TiMo3Co8 [P-4m2] / DFT (PBEsol) / formation energy per atom: -0.08 eV/atom
tetragonal Cu2FeTiSe4 [I-42m] / SevenNet-l3i5 (machine-learned potential) / formation energy per atom: -0.41 eV/atom
orthorhombic HfGeTi2Se8 [Pmm2] / rVV10 / formation energy per atom: -0.76 eV/atom
trigonal RuCoNiSi6 [P3m1] / DFT (PBEsol) / formation energy per atom: -0.46 eV/atom
tetragonal Rb5PBr2 [P4/mmm] / PET-MAD-S 1.6+D3(BJ) (machine-learned potential) / formation energy per atom: -1.07 eV/atom
rhombohedral In5Ga2PAs6 [R3m] / SevenNet-0 (machine-learned potential) / formation energy per atom: -0.25 eV/atom
rhombohedral Al2CS [R3m] / MACE-MPA-0 (machine-learned potential) / formation energy per atom: -0.55 eV/atom
rhombohedral Al2Se2Te [R-3m] / PET-OMAD-S (machine-learned potential) (remark: doubtful: it includes the strain energy of another functional's geometry) / formation energy per atom: -0.63 eV/atom
hexagonal ZnIn2GeO6 [P-6m2] / DFT (PBE) (remark: doubtful: it includes the strain energy of another functional's geometry) / formation energy per atom: -1.39 eV/atom
monoclinic TaNbCN [Cm] / DFT (PBE) / formation energy per atom: -0.73 eV/atom
hexagonal Nb3Al3C5 [P63/mmc] / r2SCAN meta-GGA / formation energy per atom: -0.43 eV/atom
tetragonal Ba2FeTaO6 [P4/mmm] / DFT (PBE) (remark: not the ground state) / formation energy per atom: -2.63 eV/atom
trigonal AuSbAsCl [P3m1] / PBE+D3(BJ) / formation energy per atom: 0.05 eV/atom
hexagonal ZnSe / PET-OMAD-S+D3(BJ) (machine-learned potential) / formation energy per atom: -0.60 eV/atom; vs observed: ZnSe (F-43m): formation enthalpy -163 kJ/mol (298 K)
CuCd3Zn4O8 [Cm] / DFT (PBEsol) / formation energy per atom: -1.12 eV/atom
tetragonal Ti2Pd3AlCl2 [I-4m2] / SevenNet-0 (machine-learned potential) (remark: doubtful: it includes the strain energy of another functional's geometry) / formation energy per atom: -0.80 eV/atom